compound & space group & system & theory & calculated bandgap energy [eV] & lab value \\
\hline
crocoite (PbCrO$_4$) & - & structure relaxed at the r²SCAN level & G0W0@HSE06 & 3.5 & band gap = 2.3 eV \\
Li3 Np1 Rh2 S6 & C2/m, no. 12 & - & r²SCAN & 0.4 & - \\
Cd$_{0.75}$Mn$_{0.25}$Se & P6$_3$mc, no. 186 & random solid solution & HSE06 & 1.9 & - \\
Co1 Mg1 Mn3 O8 & Cm, no. 8 & - & r2SCAN+U & 0.8 & - \\
Cu3 F8 Na1 & C2/m, no. 12 & - & r²SCAN & 0.1 & - \\
Ca8 In2 Zn1 & Immm, no. 71 & - & r²SCAN & 0.0 & - \\
Pt1 Se2 & R-3m, no. 166 & - & GW (G0W0@r2SCAN) & 0.8 & Pt1 Se2 (1T, P-3m1): band gap = 0.62 eV (film, bilayer, scanning tunneling spectroscopy) \\
Ce3 K3 Mg1 S8 & R-3m, no. 166 & - & HSE06 & 1.1 & - \\